We ran hybrid DFT (HSE06) on Pd replacing Si in 4H-carborundum (4H polytype, charge 0, spin 1, on the hexagonal site of Si, about Cs symmetry, nucleus: C with 3 Si at 1.85 Å and 1 Pd at 2.08 Å, 2.08 Å from the atom with the most spin) (remark: the ground state is unsure) and found that its isotropic HFCC for ¹³C is 24.6 MHz, its anisotropic ¹³C HFC A_aniso (A∥ = A_iso + 2A_aniso) is 14.8 MHz, its Voronoi atomic spin population ρ is 0.336 electrons, its PAW-sphere s spin population of the atom is 0.012 electrons and its p-orbital spin population in the atom's PAW sphere is 0.174 electrons.
When As on C's site next to interstitial C in C (Fd-3m) (charge 0, spin 1/2, about Cs symmetry, nucleus: C with 3 C at 1.33 to 1.45 Å and 1 As at 2.01 Å, part of the defect, 1.33 Å from the atom with the most spin) is calculated with hybrid DFT (HSE06) (remark: its atoms moved far from the named sites), the isotropic HFCC for ¹³C is -26.2 MHz, the anisotropic ¹³C HFC A_aniso (A∥ = A_iso + 2A_aniso) is -2.15 MHz, the Voronoi atomic spin population ρ is 0.001 electrons, the PAW-sphere s spin population of the atom is -0.004 electrons and the p-orbital spin population in the atom's PAW sphere is -0.014 electrons.